Ge3Si (space group P-4m2), -1.5% uniaxial strain along [100] by GFN1-xTB (tight binding) (remark: without LO-TO splitting) → highest Γ-point phonon frequency 327 1/cm